monoclinic Na2Ca3Br8 [C2/m] | r2SCAN+rVV10 shifted to the HSE06 gap | onset of direct absorption at 1 per μm 5.89 eV | computed onset above band gap 0.11 eV | onset of direct absorption at 10 per μm 6.21 eV | direct absorption at 589 nm 0.00 per μm | efficiency of an ideal solar cell 0.5 μm thick by direct absorption 0.0 %
monoclinic MnSc2CrO6 [P21/c] | r2SCAN+U shifted to the HSE06 gap | onset of direct absorption at 1 per μm 3.44 eV | computed onset above band gap 0.29 eV | onset of direct absorption at 10 per μm 3.66 eV | direct absorption at 589 nm 0.00 per μm | efficiency of an ideal solar cell 0.5 μm thick by direct absorption 1.8 %
tetragonal Li6MgO4 [P42/nmc] | r2SCAN shifted to the HSE06 gap | onset of direct absorption at 1 per μm 6.32 eV | computed onset above band gap 0.01 eV | onset of direct absorption at 10 per μm 6.62 eV | direct absorption at 589 nm 0.00 per μm | efficiency of an ideal solar cell 0.5 μm thick by direct absorption 0.0 %
monoclinic RbPaOCl4 [C2/m] | r2SCAN+rVV10 shifted to the HSE06 gap | onset of direct absorption at 1 per μm 4.70 eV | computed onset above band gap 0.20 eV | onset of direct absorption at 10 per μm 4.94 eV | direct absorption at 589 nm 0.00 per μm | efficiency of an ideal solar cell 0.5 μm thick by direct absorption 0.0 %
monoclinic BiSnF7 [P21/c] | r2SCAN shifted to the HSE06 gap+SOC | onset of direct absorption at 1 per μm 5.12 eV | computed onset above band gap 0.09 eV | onset of direct absorption at 10 per μm 5.52 eV | direct absorption at 589 nm 0.00 per μm | efficiency of an ideal solar cell 0.5 μm thick by direct absorption 0.0 %
tetragonal CeYO2I2 [P4mm] | r2SCAN+rVV10 shifted to the HSE06 gap | onset of direct absorption at 1 per μm 3.77 eV | computed onset above band gap 0.24 eV | onset of direct absorption at 10 per μm 6.40 eV | direct absorption at 589 nm 0.00 per μm | efficiency of an ideal solar cell 0.5 μm thick by direct absorption 0.2 %
CdPdTeO6 [P-31c] | r2SCAN shifted to the HSE06 gap | onset of direct absorption at 1 per μm 3.41 eV | computed onset above band gap 0.07 eV | onset of direct absorption at 10 per μm 3.60 eV | direct absorption at 589 nm 0.00 per μm | efficiency of an ideal solar cell 0.5 μm thick by direct absorption 1.6 %
NaClO4 [Pnma] | r2SCAN shifted to the HSE06 gap | onset of direct absorption at 1 per μm 8.74 eV | computed onset above band gap 1.05 eV | onset of direct absorption at 10 per μm 9.11 eV | direct absorption at 589 nm 0.00 per μm | efficiency of an ideal solar cell 0.5 μm thick by direct absorption 0.0 %